Simulation summary

formula; symmetry; case; functional; remark; ω_max(Γ) [cm⁻¹]
HgZn₄Te₅ (mercury zinc telluride); R3m; -; PBEsol; without LO-TO splitting; 195
Sc₂AlGaN₄ (scandium aluminum gallium nitride); C2/m; +1.2% biaxial strain parallel to (001); r2SCAN; without LO-TO splitting; 673
WInO₄ (tungsten indium oxide); Cmmm; under biaxial strain of +3% in the (001) plane, other dimensions fixed; r2SCAN; without LO-TO splitting; 720
chalcopyrite AuInTe₂; -; -; r2SCAN; without LO-TO splitting; 164
Al₄P₃As; P-4m2; -; r2SCAN; without LO-TO splitting; 470
GaAl₄N₅ (gallium aluminum nitride); I-4; at a pressure of 10 GPa; r2SCAN; without LO-TO splitting; 785
BaCaOSe; P6₃mc; -; PBEsol; without LO-TO splitting; 539
SrPbNb₂O₈ (strontium lead niobium oxide); C2/m; -; r2SCAN; without LO-TO splitting; 895
Y2Ag2Ga; Cmmm; -; r2SCAN; without LO-TO splitting; 178
Mg₃Al intermetallic; Fm-3m; -; MACE-MPA-0 (machine-learned potential); without LO-TO splitting; 234
CaAl2La; Fm-3m; -; PBEsol; without LO-TO splitting; 226
In₂Ga₂As₃Sb; P3m1; uniaxial [1-100] strain of +0.8%; PET-OMAD-S (machine-learned potential); without LO-TO splitting; 240